* Ba2BeH6 (space group P3m1, trigonal), start: HSE06: G0W0@HSE06 smallest direct quasiparticle gap from G0W0 on top of HSE06 5.16 eV, minimum direct gap minus fundamental gap (G0W0 on HSE06) 0.47 eV